vitreous TiSi2O6, one NO molecule, at one cell's bottleneck, in a ring of 7 Si and 7 O atoms, centred 1.76 Å from the nearest atom of the undisturbed glass, closest contact N to O 2.48 Å by PBE0-D3(BJ) on r2SCAN+rVV10 geometries (remark: not checked against measurements; a learned potential made the glass; the search can miss sites where the gas takes an electron or reacts) → activation energy for permeation, from the gas phase to the top of the easiest path through the glass 0.82 eV, diffusion energy barrier ΔE_diff (top of the easiest pathway through the glass, with the lowest-energy site as zero) 1.25 eV